| Compound | Symmetry | Functional | R at λ = 450 nm [%] | R at λ = 550 nm [%] | R at λ = 633 nm [%] | R at λ = 650 nm [%] |
|---|---|---|---|---|---|---|
| tetragonal In8PtSc2 | P4/mmm | r2SCAN | 61 | 63 | 65 | 65 |
| rhombohedral SnPd3Sc4 | R-3m | r2SCAN | 35 | 38 | 46 | 47 |